Computed values

With LAK on r2SCAN geometries, we obtain for bulk AlAs (F-43m) in which 3.12% of the arsenic sites are occupied by tellurium (impurity density 6.8×10²⁰ cm⁻³) (non-SOC calculation, ordered array of neutral impurities, host at its undoped r2SCAN lattice constants) (remark: not checked against measurements) a theoretical undoped host band gap of 2.167 eV. With LAK on r2SCAN geometries, we obtain for GaAs:Ca (F-43m, [Ca] = 1.4×10²¹ cm⁻³, 6.25% of the Ga sublattice) (non-SOC calculation, ordered array of neutral impurities, host at its undoped r2SCAN lattice constants) (remark: not checked against measurements) a theoretical undoped host band gap of 1.404 eV.